DFT results

SCAN gives Al3BP4 (P63mc, No. 186) (remark: doubtful: it includes the strain energy of another functional's geometry) an energy of mixing from BP and AlP in the P63mc structure of 140.3 meV/atom.